Computed values

α-aluminium oxide (space group R-3c), Pt-on-Al substitution, M_tot = 1 μ_B at q = -2, M_tot = 0 μ_B at q = -3
functional: HISS
remark: one charge is never the lowest (negative U); such values missed their lab check
vertical emission energy for radiative capture of an electron by the defect in charge state -2: 0.71 eV
vertical photoionization energy for electron emission from charge state -3: 4.14 eV
Eem^vert (h⁺ capture, initial q = -3): 5.31 eV
vertical absorption energy for exciting a valence band electron to the defect at charge -2: 8.73 eV

single Si vacancy in the near-interface region of Si3N4 on (111)-oriented Si, 1.7 Å deep on the Si side of interface 1, 4 Si bonds at the site
functional: TASK
remark: one site in one model; the defect moves or rebonds away from this site; the same calculation in HSE06 missed its lab check
effective correlation energy U for defect charge q = +1: -0.99 eV
effective correlation energy U for defect charge q = 0: 3.37 eV
effective correlation energy U for defect charge q = -1: -1.23 eV

α-quartz SiO2 (space group P3221), S on O's site next to interstitial O, in its lowest form at each charge
functional: HSE06
remark: the supercell may bias an open shell's anisotropy; not checked against measurements
hydrostatic strain-induced shift in formation energy for charge state q = +1 at ΔV/V = -1.5%, with EF at the valence band maximum: 109 meV
hydrostatic strain-induced shift in formation energy for charge state q = +1 at ΔV/V = +1.5%, with EF at the valence band maximum: -99 meV
formation energy at -2% (001) biaxial strain relative to the unstrained crystal, charge state +1, Fermi level at the valence band maximum: 280 meV
formation energy at +2% (001) biaxial strain relative to the unstrained crystal, charge state +1, Fermi level at the valence band maximum: -237 meV
E_form(ε = -1%) − E_form(ε = 0), uniaxial σ ∥ [100], q = +1, EF = EV, lowest-energy orientation: 34 meV
E_form(ε = +1%) − E_form(ε = 0), uniaxial σ ∥ [100], q = +1, EF = EV, lowest-energy orientation: -105 meV

In2O3 with an amorphous structure, O atom (bonded to 4 In; 2.81 Å from the defect) at an O vacancy (charge +2; the missing O was bonded to 4 In; nearest metals In at 2.1 Å, In at 2.1 Å, In at 2.6 Å, In at 3.0 Å and In at 3.5 Å)
functional: LAK on r2SCAN geometries
remark: such values missed their lab check; a learned potential made the glass
¹⁷O QCC (C_Q): 2.11 MHz

InGaZnO4 (amorphous, surface OH: 6.9 nm⁻²), band of the bend of OH bonded to Al and In (the lower in wavenumber of 2 such; one mode per cell) at the reacting site before the step O-H* + O-AlCl2* → (O)2AlCl* + HCl (earlier: AlCl3 monomer binds at O-H and loses Cl as HCl), in-plane cell area of 1.2 nm²
functional: PBEsol
remark: not checked against measurements; one small patch, and a learned potential made the glass; other bonds also changed, which the equation doesn't show
IR intensity per cell from the dynamic dipole normal to the surface: 52 km/mol

gas-phase formation of VCl3I and HCl from VCl4 and HI by protonolysis
functional: transition-state theory with Eckart tunneling on ωB97M-V//ωB97X-D3(BJ)
remark: this method missed its lab check on rates
base-10 logarithm of the limiting high-pressure rate constant k∞ in cm³ molecule⁻¹ s⁻¹ at 100 °C: -23.6
base-10 logarithm of the limiting high-pressure rate constant k∞ in cm³ molecule⁻¹ s⁻¹ at 200 °C: -21.3
base-10 logarithm of the limiting high-pressure rate constant k∞ in cm³ molecule⁻¹ s⁻¹ at 300 °C: -19.8
base-10 logarithm of the limiting high-pressure rate constant k∞ in cm³ molecule⁻¹ s⁻¹ at 400 °C: -18.6

Ru (space group P63/mmc), solute Mn on the (0001) surface, unreconstructed, with the B step (close-packed, with a triangular microfacet), on the vicinal (01-19) surface with terraces 10.5 Å wide on average, between A and B steps in turn, one Mn per 8.1 Å of step, with Mn as an adatom on the terrace, in an hcp hollow
functional: RPBE on rescaled PBEsol geometries
μ(Mn): 3.8 μ_B

Ta(NtBu)(NEt2)3 adsorbed on bare TiN(111), ending in Ti, 0.68 intact molecules per nm²
functional: vdW-DF2
remark: the same calculation in r2SCAN+rVV10 missed its lab check; at best metastable, as a reacted form is lower in r2SCAN+rVV10
energy of adsorption, negative when adsorption is favorable: -1.20 eV

β-gallia, Sr-on-Ga substitution, q = -1 defects on Ga(oct) sites at 1E20/cm³, excl. free-carrier scattering
functional: PBEsol (partly with r2SCAN force constants) + T-matrix and Boltzmann transport
remark: the same calculation in r2SCAN missed its lab check on dopants that give free carriers; the defect's scattering is probably a little low
mean defect scattering rate of 1.5 THz phonons: 11 ns⁻¹
mean defect scattering rate of 2 THz phonons: 110 ns⁻¹
mean defect scattering rate of 3 THz phonons: 84 ns⁻¹
mean defect scattering rate of 4 THz phonons: 83 ns⁻¹
mean defect scattering rate of 6 THz phonons: 71 ns⁻¹

Co (cobalt metal) (space group P63/mmc), (40-41) face, vicinal, unreconstructed, terrace plane: (10-10), terrace termination: short d12, edge termination: lowest PBEsol energy, min. CN: 8 (Co)
functional: PBEsol
remark: not checked against measurements
work function Φ: 4.86 eV
measured: Co (phase not stated): work function = 5 eV (typical literature value)

Ru(Me-amd)(CO) adsorbed on Al/Ru-terminated RuAl(110), Me-amd: N,N'-dimethylacetamidinate
functional: rev-vdW-DF2
q_Bader(ads): -1.61 e
adsorbate-induced work function change, one adsorbate per 1.01 nm²: -1.05 eV
highest adsorbate normal-mode frequency (harmonic approximation): 3041 cm^-1

Co substituting for Ni at the Σ5 (210)[001] symmetric tilt grain boundary in CsCl-type NiAl, 1.36 solute atoms per nm²
functional: LDA + Landauer transport
remark: the same calculation in r2SCAN missed its lab check on pure metals' clean boundaries; the solute hardly binds there; the solute's site lies off the boundary plane; what a magnetic solute adds depends strongly on the functional; the functionals differ on the solute's moment; may not be converged; its magnetic state is unsure
specific resistance, ↑ spin channel only: 1.68 fΩ m²
spin-down resistance-area product: 1.68 fΩ m²

wet-etch step in which aqueous OH⁻ breaks the Si-Ge bond of the SiGe cluster model Si(OH)3-Ge(SiH3)3, 3 additional explicit water molecules, 1 M etchant, associative mechanism
functional: ωB97M-V/SMD//B3LYP-D4
remark: this method missed its lab check; the change with temperature is unreliable; ωB97M-V's barriers for Ge and SiGe are far above those from measured etch rates
Gibbs free energy barrier at 80 °C (largest rise from the reactants or any preceding minimum): 57.1 kJ mol⁻¹
common logarithm of the transition-state theory (TST) rate per bond per second in 1 molar etchant at 80 °C: 4.4

amorphous In-Ga-Zn oxide (In:Ga:Zn = 1:4:1), Ga atom (with a share of the trapped electrons; neighbours O at 1.83, 1.88 and 1.94 Å; nearest metal Zn at 2.40 Å; 1.74 Å from the defect) at an O vacancy (charge 0; the missing O was bonded to 1 Ga and 2 Zn; nearest metals Zn at 1.5 Å, Ga at 1.7 Å, Zn at 1.9 Å, Ga at 3.2 Å and In at 3.6 Å)
functional: r2SCAN
remark: not checked against measurements; a learned potential made the glass; includes a lasting rearrangement of the glass; with the core hole its sign may differ
initial-state Ga 1s binding energy relative to the average for gallium in the defect-free film: 0.00 eV
defect-induced initial-state shift in the Ga 1s binding energy of the same atom: 0.46 eV

interstitial O near the interface of amorphous HfO2 on amorphous InGa3Zn2O8, 6.3 Å into the amorphous InGa3Zn2O8 from interface 1, bonded to 1 Ga + 1 O at charge +1, bonded to 1 Ga + 1 In + 2 Zn at charge -2
functional: HSE06
remark: one site in one model; this method missed its lab check
Et − Ev (+1/0), a-InGa3Zn2O8: 1.28 eV
trap depth below the conduction band of amorphous InGa3Zn2O8, +1/0 transition: 1.58 eV
Et − Ev (+1/0), a-HfO2: 0.91 eV
trap depth below the conduction band of amorphous HfO2, +1/0 transition: 4.65 eV

zinc-blende ZnS (space group F-43m), Ag-on-Zn substitution complexed with a S vacancy, charge +1, atom: Ag with 3 S at 2.42 Å, part of the defect
functional: HSE06 ΔSCF on r2SCAN geometries
remark: such values missed their lab check, which had only other elements
ΔEB(Ag 3d) relative to Ag_Zn (q = -1): 1.34 eV

bare Cu(111), N atom (bonded to 2 C and Si) of intact adsorbed (di-sec-butylamino)silane, coverage 1.14 per nm²
functional: r2SCAN+rVV10
shortest N–C bond: 1.48 Å
maximum N–C bond length: 1.49 Å
bond length d(N-Si): 1.75 Å
height above the topmost non-hydrogen atom of the adsorbate-free surface: 2.9 Å

Ni2Si (space group Pnma), free-standing 1.05 nm thick (001) film, 18 atomic layers, both faces Ni-terminated and cut 0.64 Å above the next Si layer, 300 K, current along [010]
functional: RPBE on rescaled r2SCAN geometries
remark: not checked against measurements
width-normalized ballistic conductance at ΔEF = -0.2 eV: 6.35 G₀/nm
width-normalized ballistic conductance at ΔEF = -0.1 eV: 7.75 G₀/nm
width-normalized ballistic conductance at ΔEF = +0.1 eV: 8.44 G₀/nm
width-normalized ballistic conductance at ΔEF = +0.2 eV: 10.1 G₀/nm

fluorinated m-ZrO2(-111) with F density 18.0 nm⁻², etch step HBr(g) → Br (on 1 Zr) + H (on 1 O), with the surface's Zr-F and Zr-F formed, and O-Zr and Zr-F parted (HBr splitting its H-Br bond, starting over Zr and O), simulation cell of 1.33 nm²
functional: r2SCAN+rVV10
remark: the saddle covers only a later part of the step; the surface is metastable, as it has a lower form
calculated gap between the highest occupied and lowest unoccupied levels of the thin slab at the TS, including surface states: 3.46 eV

the aqueous oxidation of the Ge-Ge bond of Ge(OH)F2-GeH3 (a cluster model of germanium) by HO2⁻, 3 further explicit waters, etchant at 1 mol/L, multistep oxidation
functional: ωB97M-V/SMD//B3LYP-D4
remark: this method missed its lab check; the change with temperature is unreliable; B3LYP-D4 and ωB97M-V disagree, so the saddle may be misplaced; probably too high, as this functional overestimates saddles with a long O-O bond; ωB97M-V's barriers for Ge and SiGe are far above those from measured etch rates
ΔG‡ at 80 °C (maximum rise in G from the reactants or any prior on- or off-path minimum): 88.7 kJ mol⁻¹
common logarithm of the transition-state theory (TST) rate per bond per second in 1 molar etchant at 80 °C: -0.3

amorphous ternary oxide containing indium and gallium in a mole ratio of 1 to 2, O atom (neighbours Ga at 1.91 Å (which has 4 O), Ga at 1.92 Å (4 O), In at 2.26 Å (5 O); 1.64 Å from the defect) at an O vacancy (charge +2; the missing O was bonded to 3 Ga; nearest metals Ga at 1.9 Å, Ga at 2.1 Å, Ga at 2.4 Å, Ga at 3.1 Å and In at 3.3 Å)
functional: r2SCAN ΔSCF
remark: not checked against measurements; a learned potential made the glass; without the cell's charged background, about 0.2 eV higher per unit of positive charge
O 1s core-level binding energy shift relative to the O average in the defect-free film: 0.82 eV

wurtzite gallium mononitride (space group P63mc), P-on-N substitution complexed with a Ga interstitial, charge +3, Cs symmetry, local vibrational mode: the 3rd highest of 3, in a phonon gap
functional: r2SCAN
fraction of the mode's kinetic energy localized on the defect's P atom: 0.70
mode KE fraction on one Ga at 2.28 Å from defect P (higher of 2 values): 0.11
lesser of the fractional contributions to the mode kinetic energy from the 2 Ga neighbours 2.28 Å away from the P of the defect: 0.10
angle between the c axis and the displacement of the defect P atom: 90 °

amorphous In-Ga-Zn-O (In:Ga:Zn = 10:1:1), O atom (bonded to 3 In and 1 Zn; 3.67 Å from the defect) at an O vacancy (charge +2; the missing O was bonded to 3 In; nearest metals In at 1.8 Å, In at 2.4 Å, In at 2.5 Å, In at 3.2 Å and In at 3.3 Å)
functional: LAK on r2SCAN geometries
remark: such values missed their lab check; a learned potential made the glass
¹⁷O QCC (C_Q): 3.36 MHz

amorphous HfO2 and amorphous SiO2 between TiN(001) electrodes with 1.7 more O per nm², Ti atom (bonded to 1 O at 2.02 Å and 4 N at 2.04 to 2.17 Å; 2.2 Å from the defect's centre; in the electrode's outer plane against the amorphous HfO2) at an N vacancy (in the electrode's outer plane against the amorphous HfO2) in a stack
functional: PBEsol ΔSCF on r2SCAN geometries
remark: atoms' shifts narrowly missed their lab check; one small model of the interface; the stack has a lower, rebuilt form
Ti 2p chemical shift relative to the same atom in the absence of the defect: -0.30 eV
contribution of initial-state effects to the titanium 2p XPS shift compared with the same atom without the defect: -0.30 eV
final-state (screening) contribution to the Ti 2p binding energy shift relative to the same atom in the defect-free structure: 0.00 eV

zinc-blende gallium monoarsenide, B-on-Ga substitution complexed with antisite Ga on the As sublattice, charge -1, spin 1/2, about Cs symmetry, nucleus: As with 4 Ga at 2.45 to 2.46 Å, 4.1 Å from the atom with the most spin, mean of 2 alike
functional: HSE06
spin-up minus spin-down electron count in the atom's Voronoi cell: 0.019 electrons
s-orbital spin population in the atom's PAW sphere: 0.001 electrons
local p-channel spin population (PAW-sphere projection): 0.009 electrons
d-projected spin magnetization within the atom's PAW sphere: 0.001 electrons

amorphous ternary oxide containing indium and zinc in a mole ratio of 2 to 1, O atom (bonded to 4 In at 2.12 to 2.21 Å), no defects, quench #3
functional: r2SCAN with semicore states
remark: such values missed their lab check; a learned potential made the glass
¹⁷O QCC (C_Q): 1.78 MHz

TaBr5(ads) → TaBr4(ads) + Br(ads) on Al3Ta(110) (Al termination, H precoverage 17.2 nm⁻²), in-plane cell area 1.4 nm²
functional: optB88-vdW//rev-vdW-DF2
remark: the same calculation in rev-vdW-DF2 missed its lab check on clean surfaces' barriers; the surface itself rearranges; the layer rearranges into a higher form than its reference, and a lower one may exist; it may split as it lands; the saddle has no imaginary mode on a rigid slab; the search may have missed a lower arrangement of the layer; may include a further rebuilding of the surface; the saddle is mainly another motion than the bond's breaking
reaction barrier measured from the adsorbed reactant: 0.31 eV

amorphous-phase Al2SiO5, reaction Si-O + H2 → Si-H + H-O of one molecule with one Si-O bond, prior to the molecule's approach, one 1.64 Å Si–O bond taken as typical, attacked Si bonded to 4 O, leaving O to 1 Si and 2 Al angled at 128°, 132° from the bond
functional: r2SCAN+rVV10
remark: a learned potential made the glass
Bader effective charge of the Si being attacked: 3.22 e
Bader charge of the leaving oxygen: -1.66 e

SiHCl2 adsorbed on the Si-terminated TaSi2(10-12) surface pre-covered by 7.9 Br nm⁻², in-plane cell area 1.53 nm²
functional: rev-vdW-DF2
remark: the surface itself rearranges; the layer rearranges into a higher form than its reference, and a lower one may exist; the layer has a lower arrangement that the search missed; may include a further rebuilding of the surface
q_Bader(ads): -0.07 e
adsorption-induced work function change: 0.01 eV
highest adsorbate normal-mode frequency (harmonic approximation): 2198 cm^-1

W (wolfram) (space group Im-3m), interstitial-interstitial C–O complex, 3.63 Å pair in a 108-site cell, first shells of 6 W for C and 4 W for O, 1 host atom common to both
functional: RPBE on rescaled r2SCAN geometries
remark: not checked against measurements; the interaction reaches far, so further shells and periodic images may matter
binding energy (positive for attraction): 0.282 eV

5-layer MoSe2 slab in AbA CaC AbA BcB CaC registry, registry given bottom first, anions in caps
functional: rev-vdW-DF2
remark: not checked against measurements; sensitive to the choice of valence shells
van der Waals gap between the facing atomic planes of layers 1 and 2 from the bottom: 3.156 Å
van der Waals gap between the facing atomic planes of layers 2 and 3 from the bottom: 3.156 Å
van der Waals gap between the facing atomic planes of layers 3 and 4 from the bottom: 3.155 Å
van der Waals gap between the facing atomic planes of layers 4 and 5 from the bottom: 3.155 Å

product complex of the gas-phase protolysis Cu(P(CH3)3)Cp + HCOOH → Cu(P(CH3)3)(HCOO) + CpH, spin multiplicity 1
functional: ωB97X-D3(BJ)
d(Cu–C) for the bond broken by the reaction: 2.11 Å
MBO(Cu–C) for the bond broken during the reaction: 0.91
d(H–O) for the bond broken by the reaction: 2.54 Å
MBO(H–O) for the bond broken during the reaction: 0.00
Cu–O distance (bond formed in the reaction): 1.95 Å
Mayer bond index of the Cu-O bond that the reaction creates: 0.57